DFT results

Formula; Space group; Case; Functional; Remark; Result
dissociation of CH3CH2CH2C* into CH3CH2CHC* and H* on the Si-terminated HfSi(210) surface (lattice parameters b < c < a); -; -; harmonic transition-state theory on RPBE//rev-vdW-DF2; -; "log10 of the forward rate constant in s⁻¹ (200 °C) 7.6; log10 of the forward rate constant in s⁻¹ (300 °C) 8.5; log10 of the forward rate constant in s⁻¹ (400 °C) 9.2; log10 of the backward rate constant in s⁻¹ (300 °C, per site at unit coverages) 10.3"
clean monoclinic ZrO2(-111) slab; -; "surface Zr atom (bonded to 6 O, and to Cl of the adsorbate; 1.4 Å below the adsorbate-free surface's top heavy atom) beside intact adsorbed Cl2, coverage 0.75 per nm²"; r²SCAN on r²SCAN+rVV10 geometries; at best metastable, as a reacted form is lower; "Bader charge of Zr (ground state) 2.62 e; Bader charge of Zr (with the core hole, counting its charge) 2.66 e"
bixbyite indium(III) oxide; #206; vacant In site neighboring N substituting for O (Va_In–N_O), charge +1, spin 1/2, on the In site with 6 O at a mean 2.19 Å, about C1 symmetry, nucleus: In with 6 O at 2.14 to 2.25 Å, 3.0 Å from the atom with the most spin; HSE; "this charge is never the stable one; rough, as it's sensitive to the k-mesh; the isotropic part lacks core polarization"; "isotropic ¹¹⁵In hyperfine coupling a 151 MHz; axial ¹¹⁵In hyperfine coupling b (A∥ = a + 2b) 5.98 MHz"
palladium substituted for aluminum at the (112)[1-10] symmetrical tilt grain boundary in theta-CuAl2; -; one solute atom per 0.83 nm²; GGA-PBEsol; not checked against measurements; segregation energy from a substitutional site in bulk CuAl2 (negative if bound) (most stable site) -0.81 eV